Q: What does r²SCAN give for Al2CuNi in P4/mmm (+3% uniaxial strain along [001])?
A: The density of states within about 0.2 eV of the Fermi level is 0.218 states/eV per atom, the mean Fermi velocity is 9.436 10⁵ m/s and the uniaxial stress, positive in tension is 2.517 GPa.